DFT results

We ran HSE06 on a fluorine-on-oxygen substitution neighboring a fluorine-on-oxygen substitution in theta-Al2O3 (q = -1, S = 1/2, 3-fold and 3-fold coordinated O sites with mean Al–O distances of 1.83 and 1.79 Å, approximate C1 symmetry) and found that its net spin on all the Al atoms is 0.69 electrons, its net spin on all the F atoms is 0.04 electrons and its net spin on all the O atoms is 0.27 electrons.
We ran PBEsol on HSE06 geometries on an iron-on-aluminum substitution in wurtzite AlN (charge state +1, S = 2, approximately C_3v symmetry) and found that its net spin on all the Al atoms is 0.17 electrons, its net spin on all the Fe atoms is 3.16 electrons and its net spin on all the N atoms is 0.67 electrons.